hydroxylated α-Al<sub>2</sub>O<sub>3</sub>(0001), with 15.3 bridging OH per nm², reaction O-H* + O-Ti(OH)3* → (O)2Ti(OH)2* + H2O (condensation; following O-H* + TiCl4 → O-TiCl3* + HCl and then O-TiCl3* + H2O → O-TiCl2(OH)* + HCl and then O-TiCl2(OH)* + H2O → O-TiCl(OH)2* + HCl and then O-TiCl(OH)2* + H2O → O-Ti(OH)3* + HCl; the grafted Ti is bonded to one O and two OH of the surface), cell area 1.37 nm²
functional: r2SCAN+rVV10
remark: not checked against measurements
reaction energy ΔE with the products at infinite separation: 1.07 eV
reaction energy to the separated products, at the best site found: 0.84 eV
ΔE to the adsorbed products (before desorption): 0.18 eV
energy of desorption of the volatile reaction product: 0.89 eV